Simulation summary

Within HSE06, C on O's site with added H near the interface of amorphous HfO2 on amorphous InGa3Zn2O8 (6.8 Å into the amorphous InGa3Zn2O8 from interface 2) (remark: one site in one model; the defect moves or rebonds away from this site; an unsure charge correction; the passivant doesn't stay bonded at the defect; includes a wider rearrangement of the stack; not checked against measurements) is found to have a H dissociation energy to interstitial H 4.9 Å into a-InGa<sub>3</sub>Zn<sub>2</sub>O<sub>8</sub>, E<sub>F</sub> at the VBM of a-InGa<sub>3</sub>Zn<sub>2</sub>O<sub>8</sub> of -0.70 eV and a binding energy relative to interstitial H 4.9 Å into amorphous InGa<sub>3</sub>Zn<sub>2</sub>O<sub>8</sub>, bound positive, midgap Fermi level of amorphous InGa<sub>3</sub>Zn<sub>2</sub>O<sub>8</sub> of -0.70 eV.